r2SCAN meta-GGA run on tetragonal titanium chromium bismuth antimonide Ti₁₀CrBi₄Sb (I422) finished: electron occupation of the 3d subshell per titanium atom = 3.0, E_F-referenced center of mass of the occupied Ti 3d partial DOS = -1.40 eV, electron occupation of the 3d subshell per chromium atom = 5.1, E_F-referenced center of mass of the occupied Cr 3d partial DOS = -1.98 eV, electron occupation of the 6s subshell per bismuth atom = 1.6, E_F-referenced center of mass of the occupied Bi 6s partial DOS = -11.95 eV
r2SCAN meta-GGA run on tetragonal Ba-Mg-In compound Ba₅Mg₄In (P4/mmm) finished: electron occupation of the 5p subshell per barium atom = 6.0, E_F-referenced center of mass of the occupied Ba 5p partial DOS = -14.22 eV, electron occupation of the 5s subshell per indium atom = 1.7, E_F-referenced center of mass of the occupied In 5s partial DOS = -4.96 eV, electron occupation of the 5p subshell per indium atom = 2.8, E_F-referenced center of mass of the occupied In 5p partial DOS = -0.92 eV
r2SCAN+rVV10 run on rhombohedral Sb3 Se8 Tl3 V1 (R3̄m) finished: electron occupation of the 6s subshell per thallium atom = 1.8, E_F-referenced center of mass of the occupied Tl 6s partial DOS = -5.15 eV, electron occupation of the 6p subshell per thallium atom = 1.0, electron occupation of the 3d subshell per vanadium atom = 3.7, E_F-referenced center of mass of the occupied V 3d partial DOS = -1.74 eV, electron occupation of the 5s subshell per antimony atom = 1.9
r2SCAN meta-GGA run on Mn2CoRh9 (P4/mmm) finished: electron occupation of the 3d subshell per manganese atom = 5.5, E_F-referenced center of mass of the occupied Mn 3d partial DOS = -2.90 eV, electron occupation of the 3d subshell per cobalt atom = 7.5, E_F-referenced center of mass of the occupied Co 3d partial DOS = -3.05 eV, electron occupation of the 4d subshell per rhodium atom = 8.3, E_F-referenced center of mass of the occupied Rh 4d partial DOS = -2.91 eV
r2SCAN+U run on monoclinic sodium nickel cobalt fluoride Na₂NiCoF₆ (P2₁/c) finished: electron occupation of the 3d subshell per nickel atom = 8.2, occupied Ni 3d band center relative to the valence band maximum = -2.56 eV, electron occupation of the 3d subshell per cobalt atom = 7.1, occupied Co 3d band center relative to the valence band maximum = -2.16 eV, electron occupation of the 2p subshell per fluorine atom = 5.8, occupied F 2p band center relative to the valence band maximum = -3.87 eV
r2SCAN+U run on V5W3O20 (P1) finished: electron occupation of the 3d subshell per vanadium atom = 2.9, occupied V 3d band center relative to the valence band maximum = -4.00 eV, electron occupation of the 5d subshell per tungsten atom = 3.0, occupied W 5d band center relative to the valence band maximum = -5.84 eV, electron occupation of the 2p subshell per oxygen atom = 4.8, occupied O 2p band center relative to the valence band maximum = -4.07 eV
r2SCAN+rVV10 run on triclinic C₄H₈BF₄N₅ (P1̄) finished: electron occupation of the 2p subshell per carbon atom = 2.3, occupied C 2p band center relative to the valence band maximum = -5.36 eV, electron occupation of the 1s subshell per hydrogen atom = 0.6, occupied H 1s band center relative to the valence band maximum = -6.32 eV, electron occupation of the 2p subshell per boron atom = 0.8, occupied B 2p band center relative to the valence band maximum = -6.20 eV
r2SCAN meta-GGA run on hexagonal C2 Rh1 Se1 Ti4 (P6̄m2) finished: electron occupation of the 4p subshell per selenium atom = 4.5, E_F-referenced center of mass of the occupied Se 4p partial DOS = -4.85 eV
r2SCAN meta-GGA run on rhombohedral Sr-Mg-Al compound Sr₂Mg₃Al (R3̄m) finished: electron occupation of the 3p subshell per aluminum atom = 3.4, E_F-referenced center of mass of the occupied Al 3p partial DOS = -1.67 eV
r2SCAN meta-GGA run on monoclinic sodium scandium vanadium oxide NaScV₂O₇ (C2) finished: electron occupation of the 3d subshell per scandium atom = 1.1, occupied Sc 3d band center relative to the valence band maximum = -2.44 eV, electron occupation of the 3d subshell per vanadium atom = 2.9, occupied V 3d band center relative to the valence band maximum = -2.93 eV, electron occupation of the 2p subshell per oxygen atom = 4.8, occupied O 2p band center relative to the valence band maximum = -1.83 eV
r2SCAN meta-GGA run on orthorhombic lanthanum zinc germanide La₃Zn₂Ge₂ (Immm) finished: electron occupation of the 5d subshell per lanthanum atom = 2.2, E_F-referenced center of mass of the occupied La 5d partial DOS = -1.79 eV, electron occupation of the 4f subshell per lanthanum atom = 0.1, E_F-referenced center of mass of the occupied La 4f partial DOS = -1.41 eV, electron occupation of the 3d subshell per zinc atom = 9.9, E_F-referenced center of mass of the occupied Zn 3d partial DOS = -7.40 eV
r2SCAN meta-GGA run on Li2LaAtO6 (R-3) finished: electron occupation of the 5d subshell per lanthanum atom = 1.1, occupied La 5d band center relative to the valence band maximum = -2.36 eV, electron occupation of the 4f subshell per lanthanum atom = 0.2, occupied La 4f band center relative to the valence band maximum = -1.19 eV, electron occupation of the 6p subshell per astatine atom = 1.5, occupied At 6p band center relative to the valence band maximum = -4.93 eV